First-principles data

cation-codoped polar orthorhombic Hf0.5Zr0.5O2 containing Y (6.25% of cation sites) and Ta (6.25% of cation sites), (001) film at -2% biaxial strain, one quasi-random Hf14Zr14Y2Ta2O64 cell; r²SCAN+rVV10; mean displacement of the anions along the polar axis from the cubic fluorite positions: 0.300 Å
Hf0.5Zr0.5O2, polar orthorhombic Pca21 structure, O sublattice 1.56% vacant with no charge compensation, (111) film at +2% biaxial strain, one quasi-random Hf16Zr16O63 cell; r²SCAN+rVV10; mean displacement of the anions along the polar axis from the cubic fluorite positions: 0.274 Å
polar orthorhombic (Pca21) Hf0.5Zr0.5O2 with Ti on 12.5% of the cation sites, (001) film at 0% biaxial strain, one quasi-random Hf14Zr14Ti4O64 cell; r²SCAN+rVV10; mean displacement of the anions along the polar axis from the cubic fluorite positions: 0.274 Å